Computed values

We ran PET-MAD-S 1.6 (machine-learned potential) on a (112̄0)-oriented surface of hexagonal perovskite caesium magnesium chloride (slab thickness = 11.2 Å) and found that its surface energy is 0.2 J/m².
When a (010)-oriented surface of TaLaBa₂O₆ (C2/m, #12) (slab thickness = 12.1 Å) is calculated with GGA-PBEsol, the surface energy is 1.1 J/m².
When a (001)-oriented surface of aluminium (slab thickness = 12.1 Å) is calculated with r²SCAN, the surface energy is 1.1 J/m². When Al (Fm-3m) is measured, the mean surface energy is 0.98 J/m² (crystal-vapor).
When a (112̄0)-oriented surface of ordered Ga₀.₅Al₀.₅P₀.₇₅As₀.₂₅ (R3m, #160) (slab thickness = 7.9 Å) is calculated with PET-OMat-S (machine-learned potential), the surface energy is 0.8 J/m².
We ran GGA-PBE on a (112̄0)-oriented surface of ordered Ta₀.₅Nb₀.₅C (P6̄m2, #187) (slab thickness = 3.7 Å) (remark: doubtful: it includes the strain energy of another functional's geometry) and found that its surface energy is 2.2 J/m².
We ran GGA-PBE on a (110)-oriented surface of ordered PbS₀.₅Se₀.₅ (P4/mmm, #123) (slab thickness = 6.0 Å) (remark: doubtful: it includes the strain energy of another functional's geometry) and found that its surface energy is 0.1 J/m².
When a (101̄0)-oriented surface of zinc monoxide (slab thickness = 14.0 Å) is calculated with GGA-PBEsol, the surface energy is 1.0 J/m².
We ran LDA on a (111)-oriented surface of antifluorite disodium telluride (slab thickness = 12.3 Å) and found that its surface energy is 0.2 J/m².